First-principles data

(100)-oriented MgZrRh surface (space group P4/nmm, tetragonal), slab thickness = 6.5 Å | DFT-PBEsol | surface energy σ: 1.77 J m-2
(11-20)-oriented ordered Ta₁.₅Nb₀.₅CN surface (space group P-6m2, hexagonal), slab thickness = 6.0 Å | PET-OMat-S (machine-learned potential) | surface energy σ: 2.50 J m-2
(001)-oriented Cr₂Rh₅ surface (space group C2/c, monoclinic), slab thickness = 16.9 Å | DFT (r2SCAN) (remark: doubtful) | surface energy σ: 1.70 J m-2
(0001)-oriented VMo₄ surface (space group R-3m, rhombohedral), slab thickness = 13.4 Å | DFT-PBEsol | surface energy σ: 3.50 J m-2
GaAlAsSb (space group Cm), (010) surface, 13.3 Å film | DFT (r2SCAN) | surface energy σ: 0.41 J m-2
(110)-oriented MnCo₄Pd surface (space group P2/m, monoclinic), slab thickness = 8.9 Å | DFT-PBEsol | surface energy σ: 2.45 J m-2
Ca3IrIn3Ge2 (space group P-62m), (10-10) surface, 6.3 Å film | DFT (r2SCAN) | surface energy σ: 1.00 J m-2
(110)-oriented MgScRhPd surface (space group F-43m, cubic), slab thickness = 6.7 Å | r²SCAN+SOC | surface energy σ: 1.48 J m-2
(11-20)-oriented AgAsO₃ surface (space group R-3, rhombohedral), slab thickness = 9.8 Å | HISS (remark: doubtful: it includes the strain energy of another functional's geometry) | surface energy σ: 0.40 J m-2
(0001)-oriented ZrZn₃ surface (space group P6₃/mmc, hexagonal), slab thickness = 8.6 Å | r²SCAN+SOC | surface energy σ: 1.55 J m-2
KCaBiI6 (space group P312), (11-20) surface, 3.9 Å film | DFT (r2SCAN) | surface energy σ: 0.17 J m-2
(001)-oriented Pb₂O₃ surface (space group P2₁/c, monoclinic), slab thickness = 7.2 Å | DFT (LDA) (remark: doubtful: it includes the strain energy of another functional's geometry) | surface energy σ: 0.93 J m-2
(001)-oriented CrPdAs surface (space group Pnma, orthorhombic), slab thickness = 15.1 Å | DFT (r2SCAN) (remark: doubtful: it includes the strain energy of another functional's geometry) | surface energy σ: 1.19 J m-2
(110)-oriented ScHfIrCu surface (space group F-43m, cubic), slab thickness = 6.8 Å | hybrid DFT (HSE06) (remark: doubtful: it includes the strain energy of another functional's geometry) | surface energy σ: 1.63 J m-2
(001)-oriented Ca₂BN₂Cl surface (space group Pnma, orthorhombic), slab thickness = 9.0 Å | DFT-PBEsol | surface energy σ: 1.70 J m-2
La4BBrCl4 (space group C2/m), (100) surface, 8.6 Å film | hybrid DFT (HSE06) (remark: doubtful: it includes the strain energy of another functional's geometry) | surface energy σ: 0.08 J m-2